[r2SCAN] Sn2Pd4Ca3 (space group C2/m), (010)-oriented surface, film 4.5 angstroms in thickness: surface energy = 0.95 J/m2
[optB88-vdW] NbO2 (space group P-1), (100)-oriented surface, film 8.3 angstroms in thickness (remark: doubtful: it includes the strain energy of another functional's geometry): surface energy = 1.05 J/m2
[r2SCAN] GdSeO3Cl (space group Pnma), (010)-oriented surface, film 10.5 angstroms in thickness: surface energy = 0.44 J/m2
[PBEsol] CuTa2O6 (space group P-1), (100) surface, 10.9 Å film (remark: not the ground state): surface energy = 0.84 J/m2
[SevenNet-0 (machine-learned potential)] CuGeAsS (space group R3m), (11-20)-oriented surface, film 3.8 angstroms in thickness: surface energy = 0.31 J/m2
[vdW-DF-C09] InSrP (space group P4/nmm), (100)-oriented surface, film 10.7 angstroms in thickness (remark: doubtful: it includes the strain energy of another functional's geometry): surface energy = 0.95 J/m2
[LDA] NiMoSi (space group Pnma), (100)-oriented surface, film 8.9 angstroms in thickness (remark: doubtful: it includes the strain energy of another functional's geometry): surface energy = 3.29 J/m2
[HSE06] Ir8Nb (space group I4/mmm), (100)-oriented surface, film 8.2 angstroms in thickness (remark: doubtful: it includes the strain energy of another functional's geometry): surface energy = 3.34 J/m2